With DFT-HSE06, we obtain for TiPtAuZn (I-4m2) a DOS within ~0.2 eV of EF of 0.550 states/eV per atom and a mean magnitude of the group velocity on the Fermi surface of 5.474 10⁵ m/s.
With PBEsol+SOC, we obtain for ScRuCo2C (P4/mmm) (+1% biaxial strain in the (001) plane) a DOS within ~0.2 eV of EF of 0.431 states/eV per atom, a maximum spin magnetic moment on a single atom of 0.550 μB and a max. abs. orbital moment on a single atom of 0.007 μB.
Calculations on GaSnSb (P-3m1) (+3% strain along [1-100], no Poisson relaxation) with LAK yield a DOS within ~0.2 eV of EF of 0.017 states/eV per atom.
Calculations on IrAl2 (Immm) (at the lattice parameters of NiAl2) with DFT-r2SCAN yield a DOS within ~0.2 eV of EF of 0.299 states/eV per atom and a mean magnitude of the group velocity on the Fermi surface of 5.792 10⁵ m/s.
With DFT (LDA), we obtain for InGa2NSb2 (Cm) a DOS within ~0.2 eV of EF of 0.154 states/eV per atom.
Calculations on BaAuSn (Imm2) with DFT-PBEsol yield a DOS within ~0.2 eV of EF of 0.389 states/eV per atom, a Voigt–Reuss–Hill shear modulus of 26.33 GPa, a VRH Young's modulus of 67.18 GPa, a free-carrier plasma energy averaged over all directions of 2.364 eV, a directionally averaged resistivity–mean free path product of 41.81 10⁻¹⁶ Ω m² and a VRH Poisson's ratio of 0.276.
Calculations on HfZr2Pt3Zn3 (Amm2) with DFT-r2SCAN yield a DOS within ~0.2 eV of EF of 0.563 states/eV per atom.
With vdW-DF-cx, we obtain for LaSc2Ni (P4/mmm) a DOS within ~0.2 eV of EF of 1.142 states/eV per atom and a mean magnitude of the group velocity on the Fermi surface of 3.060 10⁵ m/s.
With DFT-PBEsol, we obtain for Ti3WAl4 (C2/m) a DOS within ~0.2 eV of EF of 0.729 states/eV per atom, a Voigt–Reuss–Hill shear modulus of 64.87 GPa, a VRH Young's modulus of 168.6 GPa, a VRH Poisson's ratio of 0.300, a polycrystalline longitudinal sound velocity of 6.228 km/s and a transverse wave speed cT in a polycrystalline solid of 3.330 km/s.
With vdW-DF3-opt1, we obtain for RhPdAs (F-43m) (on the lattice of RhNiAs) a DOS within ~0.2 eV of EF of 0.538 states/eV per atom and a mean magnitude of the group velocity on the Fermi surface of 4.515 10⁵ m/s.
Calculations on V3Pd (Pm-3n) (at the lattice parameters of V3Ni) with DFT-PBEsol yield a DOS within ~0.2 eV of EF of 1.505 states/eV per atom.
With MGGAC, we obtain for YHfAl6 (P-6m2) a DOS within ~0.2 eV of EF of 0.255 states/eV per atom.
With mBEEF, we obtain for Ba2AgAu4As3 (P-4m2) a DOS within ~0.2 eV of EF of 0.308 states/eV per atom.
With AM05, we obtain for Ru2PtNi (Cmmm) (+2.4% biaxial strain in the (100) plane) a DOS within ~0.2 eV of EF of 1.536 states/eV per atom, a mean magnitude of the group velocity on the Fermi surface of 3.393 10⁵ m/s, an E(ε) − E(0) of 21.44 meV atom⁻¹ and a direction-averaged in-plane stress σip (positive for tension) of 10.80 GPa.
With DFT-HSE06, we obtain for NbTaV (Imma) (strained +1.5% in shear between [100] and [001]) a DOS within ~0.2 eV of EF of 0.878 states/eV per atom, an E(ε) − E(0) of 0.447 meV atom⁻¹ and a τ of 0.605 GPa.
With optB88-vdW, we obtain for IrO2 (P42/mnm) (-3.6% biaxial strain in the (110) plane) a DOS within ~0.2 eV of EF of 0.458 states/eV per atom.